Calculated properties

| Formula | Space group | Case | Functional | Result | experiment |
|---|---|---|---|---|---|
| Ca(ClO4)2 | P-42m | - | DFT (r2SCAN) | calculated density 2.59 g/cm3; E_compound − E_competing phases 115 meV/atom; atomization energy per atom 3.14 eV per atom | Ca(ClO4)2 (Pbca): density = 2.651 g/cm³ (298 K) |
| Mg2Hf3Ta2O13 | P1 | no spin | DFT-PBE | calculated density 8.56 g/cm3; atomization energy per atom 7.01 eV per atom | - |
| KNa(NO3)2 | R-3 | - | r2SCAN+rVV10 | calculated density 2.25 g/cm3; E_compound − E_competing phases 16 meV/atom; atomization energy per atom 3.94 eV per atom | - |
| Cs2SnS2 | C2/m | - | DFT (r2SCAN) | calculated density 3.54 g/cm3; E_compound − E_competing phases 62 meV/atom; atomization energy per atom 3.20 eV per atom | - |
| Gd3GaS6 | Pnnm | - | DFT-PBE | calculated density 5.62 g/cm3; E_compound − E_competing phases 108 meV/atom; atomization energy per atom 4.86 eV per atom | - |
| BaPt(CN)4 | P4/mmm | - | DFT (r2SCAN) | calculated density 3.39 g/cm3; E_compound − E_competing phases 106 meV/atom; atomization energy per atom 6.01 eV per atom | - |
| ScC2O4Br3 | C2/m | - | DFT (r2SCAN) | calculated density 2.66 g/cm3; E_compound − E_competing phases 68 meV/atom; atomization energy per atom 5.00 eV per atom | - |
| Er2NiSb2 | P4/nmm | - | DFT (r2SCAN) | calculated density 8.87 g/cm3; E_compound − E_competing phases 86 meV/atom; density of states at the Fermi energy 0.24 per eV per atom | - |
| BaSnS3 | Pnma | - | DFT-PBE | calculated density 4.63 g/cm3; E_compound − E_competing phases 12 meV/atom; atomization energy per atom 3.97 eV per atom | BaSnS3 (monoclinic): density = 4.14 g/cm³ (experimental) |
| CaMgSi2N4 | Pc | - | DFT (r2SCAN) | calculated density 3.17 g/cm3; atomization energy per atom 5.40 eV per atom | - |
| PaCo2Si2 | I4/mmm | - | DFT (r2SCAN) | calculated density 9.15 g/cm3; E_compound − E_competing phases -94 meV/atom; atomization energy per atom 5.75 eV per atom; density of states at the Fermi energy 0.49 per eV per atom | - |
| Cs4Ni3PtO8 | Cm | - | DFT (r2SCAN) | calculated density 4.74 g/cm3; E_compound − E_competing phases 14 meV/atom; atomization energy per atom 4.07 eV per atom | - |